crystal & symmetry & system & theory & remark & result \\
\hline
NbMo8 & I4/mmm & neutral C interstitial, 27-atom cell & HLE17 & - & N(E) within ~0.4 eV of E$_{F}$ 0.762 states/eV per atom \\
Ni2Zr3Ge4 & C2/m & (010) surface, 8.0 Å film & HSEsol & doubtful: it includes the strain energy of another functional's geometry & surface energy per unit area 1.84 J/m² \\